DFT results

N dangling bond (backed by two Si) near the interface of nitrided SiO2 on Si0.75Ge0.25(110) strained to Si, 0.3 Å into the amorphous SiO2 from interface 2, total charge +1, reaction: N-H → bare N + H in a nearby bond by r2SCAN + transition-state theory with a kT/h prefactor (remark: one path at one site in one model; the atom ends bonded to another, not bare; the bonds that change differ from those named; a carrier stays in the bands, so the reacting atoms have another charge; not checked against measurements) → base-10 logarithm of the reverse rate constant (s⁻¹) including zero-point energy at 125 °C -15.5, base-10 logarithm of the reverse rate constant (s⁻¹) including zero-point energy at 400 °C -3.7
an O vacancy near the interface of amorphous HfO2 on amorphous In3GaZn2O8, 0.5 Å into the amorphous In3GaZn2O8 from interface 2, total charge 0, reaction: the O vacancy + H2 → 2 H on its cations by HISS + transition-state theory with a kT/h prefactor (remark: one path at one site in one model; may include a change elsewhere in the stack; a lower spin state wasn't relaxed; not checked against measurements) → base-10 logarithm of the reverse rate constant (s⁻¹) including zero-point energy at 125 °C -7.6, base-10 logarithm of the reverse rate constant (s⁻¹) including zero-point energy at 400 °C 1.0
oxygen vacancy near the a-Al2O3/a-InGaZn4O7 interface, 2.6 Å into the amorphous InGaZn4O7 from interface 2, total charge +1, reaction: H in the O vacancy → the vacancy + H on a nearby anion by r2SCAN + transition-state theory with a kT/h prefactor (remark: one path at one site in one model; the products have a lower arrangement; not checked against measurements) → base-10 logarithm of the reverse rate constant (s⁻¹) including zero-point energy at 125 °C 9.4, base-10 logarithm of the reverse rate constant (s⁻¹) including zero-point energy at 400 °C 11.1
regular Si-Si bond near the interface of SiO2 on relaxed Si0.25Ge0.75(001), 0.7 Å into the Si0.25Ge0.75 from interface 2, total charge +1, reaction: Si-H-Si → Si-Si + H on a nearby anion by HISS + transition-state theory with a kT/h prefactor (remark: one path at one site in one model; the products have a lower arrangement; not checked against measurements) → base-10 logarithm of the reverse rate constant (s⁻¹) including zero-point energy at 125 °C -5.1, base-10 logarithm of the reverse rate constant (s⁻¹) including zero-point energy at 400 °C 2.5
Si4O5N2/Si(001), Si dangling bond (backed by three Si, a model of the Pb1 centre) near the interface, 1.0 Å into the Si from interface 2, total charge 0, reaction: Si• + H2O → Si-OH + H by r2SCAN + transition-state theory with a kT/h prefactor (remark: one path at one site in one model; the bonds that change differ from those named; the released atom ends up bonded, not free; not checked against measurements) → base-10 logarithm of the reverse rate constant (s⁻¹) including zero-point energy at 125 °C 7.3, base-10 logarithm of the reverse rate constant (s⁻¹) including zero-point energy at 400 °C 9.9
an O vacancy near the interface of amorphous HfO2 on amorphous InGaZn4O7, 1.8 Å into the amorphous HfO2 from interface 2, total charge +2, reaction: H in the O vacancy + H on a nearby anion → the vacancy + H2 by r2SCAN + transition-state theory with a kT/h prefactor (remark: one path at one site in one model; the products have a lower arrangement; not checked against measurements) → base-10 logarithm of the reverse rate constant (s⁻¹) including zero-point energy at 125 °C 5.9, base-10 logarithm of the reverse rate constant (s⁻¹) including zero-point energy at 400 °C 9.0
regular O atom near the a-Al2O3/a-In3GaZn2O8 interface, 3.9 Å into the amorphous In3GaZn2O8 from interface 1, total charge +1, reaction: O-H → H on another O, sought towards the channel's middle by r2SCAN + transition-state theory with a kT/h prefactor (remark: one path at one site in one model; may include a change elsewhere in the stack; the products have a lower arrangement; not checked against measurements) → base-10 logarithm of the reverse rate constant (s⁻¹) including zero-point energy at 125 °C 9.2, base-10 logarithm of the reverse rate constant (s⁻¹) including zero-point energy at 400 °C 11.0
Ga dangling bond with two As and one O back-bond near the Al2O3/Ga-terminated GaAs(001) interface, 0.8 Å into the GaAs from interface 1, the upper cation-terminated (001) face of GaAs against Al2O3, total charge 0, reaction: Ga• + HF → Ga-F + H by HSE06 + transition-state theory with a kT/h prefactor (remark: one path at one site in one model; the released atom ends up bonded, not free; an end point may not be fully relaxed; not checked against measurements) → base-10 logarithm of the reverse rate constant (s⁻¹) including zero-point energy at 125 °C 1.1, base-10 logarithm of the reverse rate constant (s⁻¹) including zero-point energy at 400 °C 6.2
near-interface Ga dangling bond backed by three N, Si3N4 on the polar faces of GaN, 0.6 Å into the GaN from interface 1, the Ga face, (0001), of GaN against Si3N4, total charge 0, reaction: Ga• + H2 → Ga-H + H by HISS + transition-state theory with a kT/h prefactor (remark: one path at one site in one model; a route with other bond changes is lower; the released atom ends up bonded, not free; an end point may not be fully relaxed; more than one step, with one saddle converged; not checked against measurements) → base-10 logarithm of the reverse rate constant (s⁻¹) including zero-point energy at 125 °C 9.8, base-10 logarithm of the reverse rate constant (s⁻¹) including zero-point energy at 400 °C 11.3
oxygen vacancy near the a-HfO2/a-In2O3 interface, 6.5 Å into the amorphous In2O3 from interface 1, total charge +2, reaction: H in the O vacancy + H on a nearby anion → the vacancy + H2 by r2SCAN + transition-state theory with a kT/h prefactor (remark: one path at one site in one model; the products have a lower arrangement; not checked against measurements) → base-10 logarithm of the reverse rate constant (s⁻¹) including zero-point energy at 125 °C 7.5, base-10 logarithm of the reverse rate constant (s⁻¹) including zero-point energy at 400 °C 9.9
a C dangling bond (backed by three C) near the interface of SiO2 on diamond(111), 0.8 Å into the diamond from interface 2, total charge 0, reaction: C• + H2 → C-H + H by r2SCAN+rVV10 + transition-state theory with a kT/h prefactor (remark: one path at one site in one model; not checked against measurements) → base-10 logarithm of the reverse rate constant (s⁻¹) including zero-point energy at 125 °C 10.4, base-10 logarithm of the reverse rate constant (s⁻¹) including zero-point energy at 400 °C 11.7
C DB backed by three Si atoms near the 4H-SiC(0001)/Al2O3 interface, 0.9 Å into the 4H-SiC from interface 2, the C face, (000-1), of 4H-SiC against Al2O3, total charge 0, reaction: C• + H2 → C-H + H by r2SCAN + transition-state theory with a kT/h prefactor (remark: one path at one site in one model; the released atom ends up bonded, not free; the products have a lower arrangement; the same calculation in HSE06 missed its lab check) → base-10 logarithm of the reverse rate constant (s⁻¹) including zero-point energy at 125 °C 10.4, base-10 logarithm of the reverse rate constant (s⁻¹) including zero-point energy at 400 °C 11.7
oxygen vacancy near the a-Al2O3/a-InGa3Zn2O8 interface, 0.3 Å into the amorphous InGa3Zn2O8 from interface 1, total charge 0, reaction: the O vacancy + H2 → 2 H on its cations by r2SCAN + transition-state theory with a kT/h prefactor (remark: one path at one site in one model; the products have a lower arrangement; not checked against measurements) → base-10 logarithm of the reverse rate constant (s⁻¹) including zero-point energy at 125 °C 4.7, base-10 logarithm of the reverse rate constant (s⁻¹) including zero-point energy at 400 °C 8.3
an O vacancy near the interface of amorphous HfO2 on amorphous InGaZnO4, 0.5 Å into the amorphous InGaZnO4 from interface 2, total charge 0, reaction: the O vacancy + H2 → 2 H on its cations by RPBE + transition-state theory with a kT/h prefactor (remark: one path at one site in one model; the H2 is bound to the site; not checked against measurements) → base-10 logarithm of the reverse rate constant (s⁻¹) including zero-point energy at 125 °C 8.0, base-10 logarithm of the reverse rate constant (s⁻¹) including zero-point energy at 400 °C 10.2
a Si dangling bond (backed by three C) near the interface of nitrided SiO2 on the polar faces of 4H-SiC, 0.7 Å into the 4H-SiC from interface 1, the Si face, (0001), of 4H-SiC against nitrided SiO2, total charge 0, reaction: Si• + HF → Si-F + H by RPBE + transition-state theory with a kT/h prefactor (remark: one path at one site in one model; the products have a lower arrangement; not checked against measurements) → base-10 logarithm of the reverse rate constant (s⁻¹) including zero-point energy at 125 °C 2.4, base-10 logarithm of the reverse rate constant (s⁻¹) including zero-point energy at 400 °C 6.9
a regular O atom near the interface of amorphous HfO2 on amorphous InGa3Zn2O8, 1.0 Å into the amorphous HfO2 from interface 1, total charge +1, reaction: O-H → H on another O, sought towards the channel's middle by r2SCAN + transition-state theory with a kT/h prefactor (remark: one path at one site in one model; not checked against measurements) → base-10 logarithm of the reverse rate constant (s⁻¹) including zero-point energy at 125 °C 10.8, base-10 logarithm of the reverse rate constant (s⁻¹) including zero-point energy at 400 °C 11.9
a regular O atom near the interface of amorphous SiO2 on amorphous InGaZnO4 (model 2), 0.5 Å into the amorphous InGaZnO4 from interface 1, total charge +1, reaction: O-H → H on another O, sought towards the channel's middle by HSE06 + transition-state theory with a kT/h prefactor (remark: one path at one site in one model; an end point may not be fully relaxed; may include a change elsewhere in the stack; not checked against measurements) → base-10 logarithm of the reverse rate constant (s⁻¹) including zero-point energy at 125 °C 9.0, base-10 logarithm of the reverse rate constant (s⁻¹) including zero-point energy at 400 °C 10.9
O dangling bond (backed by one Si) near the interface of SiO2 on Si(001), 3.8 Å into the amorphous SiO2 from interface 1, total charge 0, reaction: O-H + H′2 → O-H′ + HH′ by r2SCAN+rVV10 + transition-state theory with a kT/h prefactor (remark: one path at one site in one model; the same calculation in HSE06 missed its lab check) → base-10 logarithm of the reverse rate constant (s⁻¹) including zero-point energy at 125 °C -21.9, base-10 logarithm of the reverse rate constant (s⁻¹) including zero-point energy at 400 °C -7.4
regular O atom near the interface of an amorphous Al2O3 film on a bixbyite In2O3(001) surface, 1.1 Å into the amorphous Al2O3 from interface 2, total charge +1, reaction: O-H → H on another O, sought towards the channel's middle by HSE06 + transition-state theory with a kT/h prefactor (remark: one path at one site in one model; not checked against measurements) → base-10 logarithm of the reverse rate constant (s⁻¹) including zero-point energy at 125 °C 9.8, base-10 logarithm of the reverse rate constant (s⁻¹) including zero-point energy at 400 °C 11.3
a Ga dangling bond (backed by two As and one O) near the interface of Al2O3 on cation-terminated In0.5Ga0.5As(001), 0.5 Å into the In0.5Ga0.5As from interface 1, the upper cation-terminated (001) face of In0.5Ga0.5As against Al2O3, total charge 0, reaction: Ga-H → bare Ga + H in a nearby bond by HISS + transition-state theory with a kT/h prefactor (remark: one path at one site in one model; the bonds that change differ from those named; the products have a lower arrangement; not checked against measurements) → base-10 logarithm of the reverse rate constant (s⁻¹) including zero-point energy at 125 °C 7.1, base-10 logarithm of the reverse rate constant (s⁻¹) including zero-point energy at 400 °C 9.7
Si dangling bond with two N and one O back bonds near the Si(001)/Si2N2O interface, 3.4 Å into the amorphous Si2N2O from interface 2, total charge 0, reaction: Si• + NH3 → Si-NH2 + H by r2SCAN+rVV10 + transition-state theory with a kT/h prefactor (remark: one path at one site in one model; the bonds that change differ from those named; the released atom ends up bonded, not free; not checked against measurements) → base-10 logarithm of the reverse rate constant (s⁻¹) including zero-point energy at 125 °C -1.7, base-10 logarithm of the reverse rate constant (s⁻¹) including zero-point energy at 400 °C 4.5
near-interface Ga dangling bond backed by three N, SiO2 on the polar faces of GaN, 0.7 Å into the GaN from interface 1, the Ga face, (0001), of GaN against SiO2, total charge 0, reaction: Ga• + H2 → Ga-H + H by LC-ωPBE + transition-state theory with a kT/h prefactor (remark: one path at one site in one model; the released atom ends up bonded, not free; more than one step, with one saddle converged; not checked against measurements) → base-10 logarithm of the reverse rate constant (s⁻¹) including zero-point energy at 125 °C 6.0, base-10 logarithm of the reverse rate constant (s⁻¹) including zero-point energy at 400 °C 9.1
oxygen vacancy near the a-HfO2/a-SiO2 interface, 0.3 Å into the amorphous HfO2 from interface 1, total charge 0, reaction: the O vacancy + H2 → 2 H on its cations by RPBE + transition-state theory with a kT/h prefactor (remark: one path at one site in one model; the H2 is bound to the site; not checked against measurements) → base-10 logarithm of the reverse rate constant (s⁻¹) including zero-point energy at 125 °C -1.7, base-10 logarithm of the reverse rate constant (s⁻¹) including zero-point energy at 400 °C 4.5
single oxygen vacancy near the interface between (100)-oriented orthorhombic Hf0.5Zr0.5O2 and the amorphous SiO2 beneath it, 1.8 Å into the amorphous SiO2 from interface 1, total charge 0, reaction: Si-Si + H2 → Si-H + H-Si by r2SCAN+rVV10 + transition-state theory with a kT/h prefactor (remark: one path at one site in one model; the products have a lower arrangement; not checked against measurements) → base-10 logarithm of the reverse rate constant (s⁻¹) including zero-point energy at 125 °C -10.8, base-10 logarithm of the reverse rate constant (s⁻¹) including zero-point energy at 400 °C -0.9